First-principles data

Task: estimate the DFT (PBEsol) result for Cd on the Si site in 4H-silicon carbide (4H polytype, -2 charge state at the silicon h site) (remark: from a small supercell, whose images affect the defect strongly).
Answer: distance from Cd to C (the 3 nearest C) 2.13 Å, stretching force constant between Cd and C (the 3 nearest C) 9.5 eV/Å², distance from Cd to C (the 4th nearest C) 2.14 Å and stretching force constant between Cd and C (the 4th nearest C) 8.7 eV/Å²